DFT results

| formula | symmetry | method | net spin moment [μB per atom] |
|---|---|---|---|
| La10Zn6O21 | P21 | r2SCAN+U | 0.00 |